Mo3S4 (space group R-3), +1.5% shear strain between [11-20] and [0001] by PBEsol => calculated band gap 0.00 eV [measured: unstrained Mo3S4 (Mo6PbS8 type, R-3): band gap = 0 eV (a metal, no gap)]